Computed values

Task: estimate the TM result for CrPb (P2₁).
Answer: computed band gap 0.00 eV